Calculated properties

- BaGaGe in P-6m2, no. 187: DFT-PBEsol (remark: doubtful: the cell and its end members may not have kept one structure) ΔE_mix vs. P6/mmm BaGa2 and P6/mmm BaGe2 -72.28 meV per atom